Computed values

At the r2SCAN+rVV10 with the gap of HSE06, with independent particles level, monoclinic Re3S6Tl2 (space group C2/c) shows an extinction coefficient k of the film at 633 nm of 0.00 and a 633 nm refractive index (RI) of the film of 3.72.
According to r2SCAN with the gap of HSE06, with independent particles, MgZn4Te5 (space group P3m1) has an extinction coefficient k of the film at 633 nm of 0.00 and a 633 nm refractive index (RI) of the film of 2.82.
According to r2SCAN with the gap of HSE06, with independent particles, orthorhombic tin disulfide (space group Fdd2) has an extinction coefficient k of the film at 633 nm of 0.00 and a 633 nm refractive index (RI) of the film of 2.35.
At the r2SCAN+rVV10 with the gap of HSE06, with independent particles level, tetragonal AlGeRe (space group I4mm) shows an extinction coefficient k of the film at 633 nm of 0.33 and a 633 nm refractive index (RI) of the film of 4.66.
According to r2SCAN+rVV10 with the gap of HSE06, with independent particles, triclinic La2O7Pb4 (space group P-1) has an extinction coefficient k of the film at 633 nm of 0.00 and a 633 nm refractive index (RI) of the film of 2.36.